Calculated properties

clean bixbyite In₂O₃(111) surface, surface O atom (bonded to 2 In, and to Si of the adsorbate; 0.2 Å above the adsorbate-free surface's top heavy atom) beside reacted SiCl4 (split into Cl3Si (on O) and Cl (on In)), coverage 0.56 per nm² by r2SCAN+rVV10 (remark: other products may be lower) → shortest bond length O-In 2.35 Å, longest bond length O-In 2.36 Å, bond length O-Si (to the adsorbate) 1.60 Å